Computed values

crystal & symmetry & case & theory & remark & ²⁷Al isotropic hyperfine coupling constant [MHz] & ²⁷Al anisotropic hyperfine constant b (A∥ = a + 2b) [MHz] \\
\hline
wurtzite AlN & P63mc & Cl on N's site, charge +1, spin 1/2, about Cs symmetry, nucleus: Al with 3 N at 1.85 to 1.87 Å, 1 Cl at 2.46 Å and 2 Al at 2.59 to 2.60 Å, with the most spin & PBEsol on HSE06 geometries & the isotropic part lacks core polarization & 252 & 28.5 \\
α-Al2O3 & R-3c & substitutional In impurity at the Al site, charge -1, spin 1/2, about C3 symmetry, nucleus: Al with 6 O at 1.85 to 1.99 Å, 4.84 Å from the atom with the most spin, mean of 3 alike & DD-PBE0 on HSE06 geometries & this charge is never the stable one; the isotropic part lacks core polarization & 10.3 & 0.35 \\
sinoite (Si2N2O) & - & substitutional Al impurity at the Si site, charge 0, spin 1/2, about C1 symmetry, nucleus: Al with 1 O at 1.69 Å and 3 N at 1.80 to 1.93 Å, part of the defect, 1.93 Å from the atom with the most spin & r²SCAN on HSE06 geometries & the isotropic part lacks core polarization & -19.7 & 0.40 \\
α-quartz SiO2 & - & pair made of a substitutional F impurity at the O site and a substitutional Al impurity at the Si site, charge +1, spin 1/2, about C1 symmetry, nucleus: Al with 3 O at 1.65 to 1.72 Å and 1 F at 1.81 Å, part of the defect, 1.72 Å from the atom with the most spin & hybrid DFT (HSE06) & HSE06, which gave the structure, may spread the hole too far; the isotropic part lacks core polarization & -37.9 & 0.96 \\